First-principles data

Within DFT-PBEsol, zinc at the titanium position (6-fold site) in ε-titanium monoxide (1 of 18 replaced) is found to have a density of states within about 0.4 eV of the Fermi energy of 0.187 states/eV per atom.